Simulation summary

- Ge3 S2 Sb2 Se1 Te3 in Cm, No. 8: LDA hole conductivity effective mass (directional harmonic mean) 0.392 m₀
- Mo1 S2 Se2 W1 in Pm, No. 6: PBE+D3(BJ) hole conductivity effective mass (directional harmonic mean) 0.812 m₀